Simulation summary

At the DD-PBE0 on HSE06 geometries level, a nearest-neighbor F_{i}–Zr_{In} pair in bixbyite indium(III) oxide (charge +1, spin 1/2, on the In site with 6 O at a mean 2.19 Å, about C1 symmetry, nucleus: In with 6 O at 2.11 to 2.22 Å, 4.67 Å from the atom with the most spin) (remark: a lower, rearranged state exists; the isotropic part lacks core polarization) shows an isotropic ¹¹⁵In hyperfine coupling a of -18.2 MHz and an axial ¹¹⁵In hyperfine coupling b (A∥ = a + 2b) of 1.07 MHz.
According to PBEsol on HSE06 geometries, In_{P} in indium(III) phosphide (InP) (charge -1, spin 1/2, about Cs symmetry, nucleus: In with 3 P at 2.54 to 2.56 Å and 1 In at 2.79 Å, 2.79 Å from the atom with the most spin) (remark: the isotropic part lacks core polarization) has an isotropic ¹¹⁵In hyperfine coupling a of 826 MHz and an axial ¹¹⁵In hyperfine coupling b (A∥ = a + 2b) of 87.9 MHz.